Simulation summary

Compound; Symmetry; Method; Phonon cutoff frequency [cm⁻¹]; First moment of the normalized phonon density of states [cm⁻¹]; T_D derived from the average phonon frequency [K]; Maximum phonon gap [cm⁻¹]; Vibrational zero-point energy [meV/atom]; Specific heat capacity at constant volume c_V (T = 298 K) [kJ/(kg K)]
orthorhombic Ta₂Pd₃S₈; Pbam, No. 55; r²SCAN; 396; 237; 455; 38; 44.1; 0.305
hexagonal Mo₂Ga₂C; P6₃/mmc, No. 194; r²SCAN; 657; 258; 495; 233; 48.0; 0.310